First-principles data

BaCaHfSnO6 (I-4) by r2SCAN+D3(BJ)-ATM (remark: doubtful: the cell and its end members may not have kept one structure) => energy of mixing from BaCaHf2O6 and BaCaSn2O6 in the I-42m structure -11.44 meV/atom